Crystal & Space group & Case & Method & Remark & Result & expt. \\
\hline
(112)-oriented TaW$_2$Pd surface & No. 131 & - & DFT (r2SCAN) & on (112), with the saddle 0.84 eV below the gas & activation barrier E$_a$ for dissociative adsorption of H$_2$O(g) calculated with the r2SCAN functional 0.00 eV & - \\
In3SbO7 & P-1 & - & DFT (r2SCAN) & - & heat of formation -1.74 eV/atom & - \\
Pt$_4$ZnGa$_4$Si$_3$ & No. 111 & - & DFT (r2SCAN) & - & mean atomic volume 16.7 Å^3/atom & - \\
Ca$_4$Ge$_2$S$_3$ & No. 164 & - & r2SCAN+rVV10 & - & computed VBM–CBM gap 0.48 eV & - \\
LiY7Ir16O48 & P-31m & - & a learned potential, on a structure that the potential relaxed and DFT didn't & - & volume of the MLFF-optimized structure without DFT optimization 12.21 Å^3/atom; formation energy from a machine-learning potential on its own relaxed structure without DFT relaxation -1.522 eV/atom; ΔE$_{MLIP}$ vs. competing phases (MLIP-relaxed, not DFT-relaxed) 116 meV atom⁻¹ & - \\
BeB$_2$O$_4$ & No. 1 & - & DFT (r2SCAN) & - & shear modulus 173 GPa; Young's modulus (Y) 420 GPa & - \\
Mg$_2$CdTe$_3$ & No. 9 & Mg-site Li & r2SCAN+rVV10, against HSE06's band edges & - & dopant acceptor level above the VBM 0.50 eV; energy separation between the deepest defect level and the nearest band edge 0.50 eV & - \\
Pd$_9$Te$_8$ & No. 225 & - & DFT (r2SCAN) & - & heat of formation -0.28 eV/atom & - \\
La3IrIn4 & I4/mcm & - & DFT (r2SCAN) & - & total magnetic moment per atom 0.00 Bohr magnetons per atom & - \\
Hf$_3$N$_4$ & No. 74 & - & DFT (r2SCAN) & - & total magnetic moment per atom 0.00 Bohr magnetons per atom & - \\
Ba$_5$Hf$_3$O$_{10}$(O$_2$) & No. 10 & - & hybrid DFT (HSE06) & - & computed VBM–CBM gap 4.21 eV & - \\
CuNbF$_8$ & No. 2 & - & r2SCAN+rVV10 & - & ρ$_{calc}$ 3.90 g/cm3; formation energy ΔE$_{cp}$ relative to the most competing phases 18 meV atom⁻¹; cohesive energy 4.48 eV/atom & - \\
WIr8Tl & I4/mmm & - & DFT (r2SCAN) & - & heat of formation -0.04 eV/atom & - \\
rhombohedral SnTe & - & start: HSE06 & GW (G₀W₀@HSE06) & - & computed VBM–CBM gap 0.39 eV & SnTe (rock salt): band gap 0.18 eV (300 K, direct) \\
Mn$_3$Al$_2$B$_2$ & No. 65 & - & DFT (r2SCAN) & - & total magnetic moment per atom 0.00 Bohr magnetons per atom & - \\
Al$_8$CrW$_{11}$O$_{48}$ & No. 3 & - & hybrid DFT (HSE06) & - & computed E$_g$ (direct) 4.22 eV; computed E$_g$ (with SOC) 4.22 eV & - \\